crystal  space group  system  functional  remark  result
rutile O2Sn  -  nearest-neighbor Zn_{Sn}–Al_{Sn} pair, in its lowest form at each charge  r²SCAN  the supercell may bias an open shell's anisotropy; not checked against measurements  strain derivative of the defect formation energy, dE_f/dε, for biaxial tension in the (001) plane, q = -2, EF at the VBM 28 meV/%; dE_f/dε (uniaxial stress ∥ [100], tensile ε > 0, q = -2, EF = E_VBM) 6 meV/%
Se2W  -  recoil event initiated on the selenium sublattice, 2H polytype, bonded to 3 W, 150-atom cell at 0 K, at r2SCAN+rVV10's lattice, kicked along [0.7 0.3 -1 0.48], 31° from pointing at a bonded neighbour, on a line that passes 0.9 Å from the Se atom 4.6 Å ahead, one trajectory after a recoil of 67.5 eV  r2SCAN molecular dynamics  -  recoil atom kinetic energy after 61.02 fs 9.19 eV; recoil atom kinetic energy after 93.95 fs 5.47 eV; recoil atom kinetic energy after 140.2 fs 0.36 eV; recoil atom kinetic energy after 206.88 fs 1.80 eV; recoil atom kinetic energy after 308.22 fs 0.58 eV; recoil atom kinetic energy after 463.01 fs 0.79 eV
reactant complex (RC) for the abstraction Ta(CH3O)5(g) + Cl(g) → Ta(CH3O)4(HCHO)(g) + HCl(g)  -  doublet  r2SCAN-D4//ωB97X-D3(BJ)  not checked against measurements  enthalpy change from the free reactants at 298 K -115.4 kJ mol⁻¹
indium- and tantalum-doped TiO2 anatase (1 In and 1 Ta in place of titanium in 16 formula units)  -  lowest arrangement found, stress-free, space group Pmm2, the ideal anatase cell's axes a ≤ b, single domain at 0 K and fixed strain  LDA  the same calculation in r2SCAN+rVV10 missed its lab check; functionals disagree on whether it's polar  lowest eigenvalue of ε(0) 24.3; middle eigenvalue of ε_static 57.2; largest eigenvalue of the static dielectric tensor 108
bare Ta(110)  -  adsorbed product of the step Si2H6 → SiH3* + SiH3*, coverage 0.81 per nm²  r2SCAN on r2SCAN+rVV10 geometries  the product may have lower forms  adsorbate-modified work function 4.71 eV
face-centered cubic Au  -  carbon interstitial migration, path: the lowest for long-range travel  GGA-PBEsol  -  migration barrier Em 0.52 eV
orthorhombic antipolar HfO2 (space group No. 61, Pbca) containing lanthanum on 9.38% and phosphorus on 9.38% of its cation sites  -  stress-free, one quasi-random Hf26La3P3O64 cell  r2SCAN+rVV10  -  crystal volume per cation-sublattice site 33.85 Å³
amorphous Al2O3 between TaN(001) electrodes  -  Al atom (bonded to 6 O at 1.85 to 2.18 Å; 3.8 Å into the amorphous Al2O3 from the electrode's outer plane) in a stack  PBEsol ΔSCF on r2SCAN geometries  atoms' shifts narrowly missed their lab check; one small model of the interface; the stack has a lower, rebuilt form; the shift's zero is unsure by a few tenths of an eV; the frozen core made Al's shifts 12% off in test molecules  Al 2p XPS chemical shift referenced to the average binding energy of amorphous Al2O3 sites 3 to 5.5 Å from the metal -0.16 eV; initial-state Al 2p binding-energy shift, referenced to the average in the a-Al2O3 at 3–5.5 Å from the metal -0.22 eV; final-state contribution to the Al 2p core-level shift relative to the mean line in amorphous Al2O3 3 to 5.5 Å from the metal 0.06 eV
CH3CH2I* → CH3CHI* + H* on acac-precovered Ir(111) (3.1 acac/nm²)  -  1.61 nm² cell, acac: acetylacetonate  RPBE//rev-vdW-DF2  the layer has a lower arrangement that the search missed; the layer rearranges into a higher form than its reference, and a lower one may exist; the search may have missed a lower arrangement of the layer; the reactant is unbound in this method, so this means little  reaction barrier measured from the adsorbed reactant 3.39 eV
theta-Al2O3  C2/m  N on O's site next to N on O's site, in its lowest form at each charge  DD-r2SCAN  not checked against measurements  relaxation volume (charge state +2, electron reservoir at the VBM) 6.7 Å³; trace of the relaxation volume tensor for q = +2, EF at the CBM 21.2 Å³; strain derivative of the defect formation energy, dE_f/dε, for biaxial tension in the (001) plane, q = +2, EF at the VBM -84 meV/%; dE_f/dε (uniaxial stress ∥ [100], tensile ε > 0, q = +2, EF = E_VBM) 60 meV/%
tetragonal PbTiO3  P4mm  Ir on Pb's site  r2SCAN with HSE06 band edges  -  E_ZPL (electron capture, initial charge 0) 1.77 eV; lattice reorganization energy λ (e⁻ capture, initial q = 0) 0.80 eV; mean phonon energy ħω for electron capture at q = 0 61 meV; lower bound on the HR factor for electron capture at charge 0 13.1; classical ΔEb for nonradiative electron capture at charge 0 0.30 eV; spectral width of the emission at room temperature (e⁻ capture, initial q = 0) 0.57 eV
Si(100)-(2×1), with one H on each dimer atom  -  band of the C-C stretch of CH bonded to two C (mixed with the bend of CH bonded to two C; the 2nd highest in wavenumber of 4 such; one mode per cell) at the reacting site after the step Si-H* + SiPh(OMe)3 → Si-SiPh(OMe)2* + MeOH, 1.2 nm² cell  GGA-PBEsol  not checked against measurements; the product may have lower forms; rough, from few k-points  in-plane IR intensity per cell (x + y) 0.0 km/mol
rutile O2Ti  P4_2/mnm  Ir_{Ti}, net spin 2 μB at charge +3 and 3 μB at charge +2  r²SCAN  the spin is unsure; depends on the cell's size; the host itself traps this carrier about as well; this method missed its lab check  (+3/+2) thermodynamic transition level above the valence band edge 0.11 eV; (+3/+2) thermodynamic transition level below the conduction band edge 2.11 eV
reaction Ni(dmap)2* → Ni(CH3N(CH3)CH2C(CH3)O)(dmap)* + H* on Ni/Si-terminated NiSi(111) precovered with 1.3 dmap per nm²  -  1.54 nm² cell, dmap: 1-dimethylamino-2-propoxide  r2SCAN+rVV10//rev-vdW-DF2  the same calculation in rev-vdW-DF2 missed its lab check on clean surfaces' barriers; the barrier may be far too high, as the path may not begin at the reactant's lowest pose; the clean surface was searched harder than the layer  TS energy shift, covered minus clean surface, gas-referenced 0.82 eV
CoAl  Pm-3m  interstitial P, under 1 bar of P2, if no compound forms  PBEsol on rescaled r2SCAN geometries  not checked against measurements; run without spin, though r2SCAN would give the crystal moments; the small cell strains the interstitial, raising its energy  log₁₀ ceq (dissolved P atoms per host atom, T = 100 °C) -63.2; log₁₀ ceq (dissolved P atoms per host atom, T = 400 °C) -36.9; log₁₀ ceq (dissolved P atoms per host atom, T = 800 °C) -24.6
4H-CSi  -  nearest-neighbor F_{C}–As_{Si} pair, 4H polytype, charge +2, on the C site with 4 Si at 1.89 Å and the Si site with 4 C at 1.89 to 1.90 Å  r²SCAN  such values missed their lab check  ΔEB(C 1s) relative to the perfect crystal (initial state, mean of 2 atoms 3.3 Å from the defect centre) 1.12 eV; ΔEB(Si 2p) relative to the perfect crystal (initial state, mean of 2 atoms 3.5 Å from the defect centre) 0.72 eV; ΔEB(C 1s) relative to the perfect crystal (initial state, mean of 2 atoms 3.6 Å from the defect centre) 0.72 eV; C 1s XPS binding energy shift from the pristine host (initial-state approximation, one atom 3.7 Å away from the defect center) 1.06 eV; Si 2p XPS binding energy shift from the pristine host (initial-state approximation, one atom 4.1 Å away from the defect center) 0.70 eV